Computed values

YThP$_2$ in P4/mmm by PBEsol => magnetization M 0.00 Bohr magnetons per atom
PbSb2O4 in C2/m by r²SCAN+rVV10 => magnetization M 0.00 Bohr magnetons per atom
BeBC3N3 in R3m by r²SCAN => magnetization M 0.00 Bohr magnetons per atom
potassium tetrahydridoborate in R3m by r²SCAN => magnetization M 0.00 Bohr magnetons per atom
SrMnAsF in P4/nmm by r²SCAN => magnetization M 0.00 Bohr magnetons per atom
LiLaI$_2$ in P-6m2 by r²SCAN+rVV10 => magnetization M 0.00 Bohr magnetons per atom
ScZrN in R3m by r²SCAN => magnetization M 0.00 Bohr magnetons per atom
Pd$_3$CdTlPb in P-6m2 by r²SCAN => magnetization M 0.00 Bohr magnetons per atom